Nb4 cluster adsorbed on monolayer MoSe₂ (lowest-energy structure found, unreacted with the surface) was studied in HSE06+D3(BJ)//r2SCAN+rVV10 (remark: the same calculation in r2SCAN+rVV10 missed its lab check; rests on an intact structure that is metastable against reacting with the surface), where its E_2 + E_2 − EN (adsorbed clusters, N the total number of atoms) equals 4.26 eV.

a 4-atom Mn cluster on Al(111) (lowest form found, unreacted with the surface) was studied in r2SCAN+rVV10 (remark: this method missed its lab check; rests on an intact structure that is metastable against reacting with the surface), where its E_2 + E_2 − EN (adsorbed clusters, N the total number of atoms) equals 1.06 eV.